r²SCAN predicts that a Zn atom (bonded to 4 O; 3.41 Å from the defect) at an O vacancy (charge 0; the missing O was bonded to 2 In and 1 Ga; nearest metals Ga at 1.9 Å, In at 1.9 Å, In at 2.4 Å, Zn at 3.3 Å and Zn at 3.4 Å) in low-density amorphous InGaZnO₄ (4.75 g/cm³) (remark: such values missed their lab check; a learned potential made the glass; the structure isn't a minimum in HSE06) has a ⁶⁷Zn C_Q of 20.1 MHz and a quadrupole asymmetry parameter η of 0.69.